- monoclinic ZrO$_{2}$ [P2$_{1}$/c], $\mathrm{Si_{Zr}}$–$\mathrm{La_{Zr}}$ pair, charge state 0, total spin 1/2, approximate point group C1: PBEsol on HSE06 geometries (remark: a lower, rearranged state exists) net spin on all the La atoms 0.01 electrons, net spin on all the O atoms 1.00 electrons, net spin on all the Si atoms 0.00 electrons, net spin on all the Zr atoms -0.02 electrons